(101) surface of α-cristobalite SiO$_2$ with 4.9 Q³ silanols per nm², reaction O-Pd(acac)* + N2H4 → O-Pd(NHNH2)* + Hacac (co-reactant's ligand exchange; following O-H* + Pd(acac)2 → O-Pd(acac)* + Hacac; the grafted Pd is bonded to one O and one OH of the surface), simulation box cross-sectional area: 1.63 nm2 by RPBE//r2SCAN+rVV10 (remark: r2SCAN+rVV10 missed its lab check on barriers; a barrierless path may exist; the path ends above the lowest product, and the step's own rise may be far lower) => overall barrier (largest rise from any state to a later one, desorption included) 1.53 eV